formula; space group; case; theory; remark; formation energy from the elements [eV/atom]; experiment
LiGdOS; P4/nmm; -; MACE-MPA-0 (machine-learned potential); -; -2.5; -
BaCuSnO4 (barium copper tin oxide); I4mm, #107; -; revPBE; -; -1.3; -
PdGe2 (palladium germanide); I4/mcm, #140; -; WC; -; -0.2; -
ordered ZnSe0.5Te0.5; P2, #3; -; r2SCAN meta-GGA; doubtful: it includes the strain energy of another functional's geometry; -0.5; -
Hg4S2SeTe; P3m1; P3m1 order with 10% unlike pairs; MACE-MPA-0 (machine-learned potential); -; -0.1; -
Sc2Se2Te; R-3m, #166; -; DFT-LDA; doubtful: it includes the strain energy of another functional's geometry; -1.5; -
Ta2NbP3 (tantalum niobium phosphide); P-62c, #190; -; PET-OMat-S (machine-learned potential); -; -0.4; -
ordered In0.5Sc0.5N; P3m1, #156; -; PET-MAD-S 1.6 (machine-learned potential); -; -1.0; -
ScGaO3 (scandium gallium oxide); P63/mmc, #194; -; SevenNet-l3i5 (machine-learned potential); -; -2.7; -
Ge4SSeTe2; Pm, #6; -; rev-vdW-DF2; -; -0.2; -
ZrCoP (zirconium cobalt phosphide); F-43m, #216; -; DFT (PBE); -; -1.0; -
Al3P2As; P3m1, #156; -; DFT (PBEsol); -; -0.5; -
Li2Mn3AlO8 (lithium manganese aluminum oxide); P2/c, #13; -; PBE+U; -; -2.3; -
Hf2TiMoSi4; Pmmm; -; r2SCAN meta-GGA; -; -0.3; -
Hg2Zn2SeTe3; R3m; -; PET-OMAD-S (machine-learned potential); -; -0.3; -
SnO; Fm-3m; -; SevenNet-0 (machine-learned potential); doubtful: it includes the strain energy of another functional's geometry; -0.9; SnO (P4/nmm): formation enthalpy = -68.4 kcal/mol (single crystal, 298 K)
MgHfAs2; I-42d; -; DFT (PBE); -; -0.5; -
TiVP (titanium vanadium phosphide); Pnma, #62; -; DFT (PBE); -; -1.1; -
Fe-W compound Fe2W; P63/mmc, #194; -; DFT (PBEsol); doubtful; -0.1; -
Pt-Cu compound PtCu; Pmmn, #59; -; TPSS; doubtful: it includes the strain energy of another functional's geometry; -0.1; -
Ir-Co compound IrCo3; Cmmm, #65; -; TPSS; doubtful: it includes the strain energy of another functional's geometry; 0.1; -
Sb2AlAs3; I-4m2, #119; -; MS2; -; 0.1; -
Cu2GaAlO4; C2/m; -; MACE-MPA-0 (machine-learned potential); -; -1.8; -
Mg-Tl-Al compound Mg2TlAl; F-43m, #216; -; DFT (PBE); -; 0.1; -